| Crystal | Space group | Case | Theory | Density of states within about 0.4 eV of the Fermi energy [states/eV per atom] |
|---|---|---|---|---|
| Pt12AuSb3 | #123 | neutral missing platinum atom (v_Pt) (site 1 of 5), 32-atom cell | r2SCAN+SOC | 0.455 |
| InGa4As2Sb3 | #160 | germanium replacing antimony (Ge_Sb) (site 3 of 3), 1 in 9 | LDA | 0.156 |